First-principles data

## SnAgLu (P6_3mc), after r2SCAN structural relaxation
LAK + Boltzmann transport with a constant relaxation time results
remark: the same calculation in r2SCAN missed its lab check on Hall coefficients for a constant mean free path; the mean Hall coefficient's sign depends on the scattering that is assumed; so anisotropic that a polycrystal's value can lie far from the mean
weak-field ordinary Hall coefficient at 295 K with the magnetic field along the a axis: 15.4 ×10⁻¹⁰ m³/C
low-field ordinary Hall coeff. (295 K, B ∥ c, n-type negative): 26.8 ×10⁻¹⁰ m³/C
low-field ordinary Hall constant at 295 K, averaged over field directions (positive if hole-like): 19.2 ×10⁻¹⁰ m³/C

## LaMgRh (Pnma), r2SCAN structure, axes b < a < c
LAK + Boltzmann transport with a constant mean free path results
remark: the same calculation in r2SCAN missed its lab check; so anisotropic that a polycrystal's value can lie far from the mean
weak-field ordinary Hall coefficient at 295 K with the magnetic field along the a axis: -6.18 ×10⁻¹⁰ m³/C
ordinary Hall coefficient R_0 at 295 K in a weak field parallel to b (negative for electron-like carriers): -4.25 ×10⁻¹⁰ m³/C
low-field ordinary Hall coeff. (295 K, B ∥ c, n-type negative): -0.032 ×10⁻¹⁰ m³/C
low-field ordinary Hall constant at 295 K, averaged over field directions (positive if hole-like): -3.49 ×10⁻¹⁰ m³/C